Calculated properties

Within HSE06, Co1 Rh1 W2 (I4/mmm) is found to have a density of states within about 0.2 eV of the Fermi level of 0.345 states/eV per atom and a mean Fermi velocity of 8.604 10⁵ m/s.

Hf1 N1 Ti1 (P3m1) was studied in PBEsol, where its density of states within about 0.2 eV of the Fermi level equals 0.989 states/eV per atom, its mean Fermi velocity equals 2.362 10⁵ m/s, its elastic constant C11 equals 347.9 GPa, its elastic constant C12 equals 58.59 GPa, its elastic constant C13 equals 101.5 GPa and its elastic constant C33 equals 352.4 GPa.

hcp Al (P6₃/mmc) (+1.6% uniaxial strain along [0001], other dimensions held) was studied in r2SCAN, where its density of states within about 0.2 eV of the Fermi level equals 0.388 states/eV per atom, its mean Fermi velocity equals 15.42 10⁵ m/s and its uniaxial stress, positive in tension equals 2.518 GPa.

Cr1 Na2 S4 Ti1 (P2/m) was studied in SCAN, where its density of states within about 0.2 eV of the Fermi level equals 0.169 states/eV per atom, its spin polarisation near the Fermi level equals 95.47 % and its largest spin moment on one atom equals 3.065 μB.

Within HSEsol, Co2 Fe2 Ni1 Pt1 (P4/mmm) is found to have a density of states within about 0.2 eV of the Fermi level of 0.286 states/eV per atom, a spin polarisation near the Fermi level of -25.50 % and a largest spin moment on one atom of 3.323 μB.

ZrSiC2 (Pmn21) was studied in LDA, where its density of states within about 0.2 eV of the Fermi level equals 0.197 states/eV per atom.

Within r2SCAN, Ba1 Cu2 Mg2 (I4/mmm) (+0.75% uniaxial strain along [001]) is found to have a density of states within about 0.2 eV of the Fermi level of 0.538 states/eV per atom.

Ge1 Sc3 Se2 (Immm) was studied in r2SCAN, where its density of states within about 0.2 eV of the Fermi level equals 0.329 states/eV per atom.